AgAl (001) surface [Fd-3m, cubic], 8.0 Å slab by r2SCAN → work function 4.35 eV
Sr3SiCl2 [C2/m, monoclinic], Se(Cl), 1-in-10 replacement by r2SCAN → cell parameter a 7.627 Å, lattice constant b 13.61 Å, c 4.445 Å, ⟨d_NN⟩ (dopant site, 6-fold coordination) 3.124 Å, relative change in volume per atom -0.389 %
MnCo4Ni4 [I4/mmm], (100) surface, 7.4 Å film by r2SCAN → density of states N(E) averaged over approximately E_F ± 0.2 eV 0.914 states/eV per atom, DOS spin polarization near E_F -71.09 %, largest atomic spin magnetic moment 3.618 μ_B
scheelite-type SrMoO4 [I41/a], Co substituting for Mo, 1 in 8 by HSE06 (remark: doubtful) → calculated maximum gap around the Fermi energy 1.481 eV
Ca5P8 [C2/m, monoclinic], La(Ca) (site 1 of 3), 1-in-10 replacement by HSE06 → calculated maximum gap around the Fermi energy 1.649 eV, calculated ε(lowest unoccupied) − ε(highest occupied) 0.000 eV
Zr5Si3N [P-31m, trigonal], v(Zr)^0 (17-fold site), 54-atom simulation cell, with respect to the elemental phases by LDA (remark: doubtful: it includes the strain energy of another functional's geometry) → E_form 4.92 eV
ZrMnPt2 [I4/mmm] by r2SCAN → formation energy from the elements -0.91 eV per atom
A15 Ta3Au [Pm-3n, cubic] by OFR2 → calculated band gap 0.00 eV [experimental value: band gap = 0 eV (A15, a metal, no gap)]
Ni [Fm-3m], Sn substituting for Ni, 1 in 27 by TM (remark: doubtful: it includes the strain energy of another functional's geometry) → energy of substitution -0.35 eV
PdF4 (palladium tetrafluoride), (100)-cut slab, ~12 Å thick, outermost F replaced by Cl by PBEsol+DMFT → maximum long-time d-shell magnetic moment in the paramagnetic phase 0.109 μ_B, largest unscreened (instantaneous) d-shell local moment 1.150 μ_B
Sr3Al11 [C2/m, monoclinic], Ge(Al) (12-fold site), 1-in-22 replacement by r2SCAN (remark: doubtful: the cells may differ in a second way, such as a distortion that only some of them made, so their differences needn't come from the stated change) → cell parameter a 13.48 Å, lattice constant b 11.59 Å, c 4.319 Å, ⟨d_NN⟩ (dopant site, 12-fold coordination) 3.393 Å, relative change in volume per atom 4.924 %
Sr2Pt4Zn3In [P-4m2], Tl substituting for In, 1 in 4 by PBEsol → density of states N(E) averaged over approximately E_F ± 0.4 eV 0.353 states/eV per atom
ordered Hf0.5Ti0.5Ni [P2_1/m, monoclinic] by MACE-MPA-0 (machine-learned potential) → volume 15.1 Å³ per atom
ordered In0.5Ga1.5NAs (11-20) surface [P3m1, trigonal], 5.4 Å slab by r2SCAN → valence band maximum below the vacuum level 5.26 eV
YIn2SnSe4 [P2/m, monoclinic] by PBEsol → density of states N(E) averaged over approximately E_F ± 0.4 eV 0.332 states/eV per atom
Cd2HgSe2Te (100) surface [Imm2, orthorhombic], 11.0 Å slab by optB86b-vdW → calculated band gap 0.68 eV
ordered ScP0.5As0.5 [R-3m, rhombohedral], v(P)^0, 28-atom simulation cell, with respect to the elemental phases by HSE06 (remark: doubtful: it includes the strain energy of another functional's geometry) → E_form 3.40 eV
Ag4TiSiTe6 [Cm, monoclinic] by r2SCAN (remark: doubtful: the gap is so narrow that the bands may be inverted) → electron effective mass m* 0.91 mₑ
BaZnOS (barium zinc oxysulfide) [Pca2_1, orthorhombic], (110) face, 10.2 Å slab by PBEsol → valence band maximum below the vacuum level 4.17 eV
Hf4Ti3C3N4 [R3m, rhombohedral], Mn(Ti) (site 2 of 3), dopant: Mn, 11.1% by r2SCAN → density of states N(E) averaged over approximately E_F ± 0.4 eV 0.269 states/eV per atom, DOS spin polarization near E_F -3.94 %, total spin magnetic moment of the cell 4.395 μ_B, largest atomic spin magnetic moment 4.094 μ_B
Ni5Cu (11-20) surface [P-6m2, hexagonal], 3.7 Å slab by HSE06 (remark: doubtful: the cells may be in different spin or electronic states, so their differences needn't come from the stated change) → work function 4.33 eV
Ca2SnO4 (calcium orthostannate) [Pbam, orthorhombic], Ir(Sn), 1-in-4 replacement by LDA → total spin magnetic moment of the cell 0.998 μ_B, largest atomic spin magnetic moment 0.628 μ_B
NaAlSi [P4/nmm], Ge substituting for Si, 1 in 8 by LDA → energy of substitution -0.35 eV
MnAlSi (001) surface [P4/nmm, tetragonal], 11.4 Å slab by HSE06 → density of states N(E) averaged over approximately E_F ± 0.2 eV 0.267 states/eV per atom, DOS spin polarization near E_F -6.36 %, largest atomic spin magnetic moment 3.359 μ_B